Calculated properties

[r2SCAN] RbAuSeO2 (space group C2/c, No. 15): hole mass (harmonic mean over directions) = 2.220 m_e
[DD-RSH-CAM+SOC] BeZnCdTe3 (space group Cc, No. 9): theoretical band gap = 2.5 eV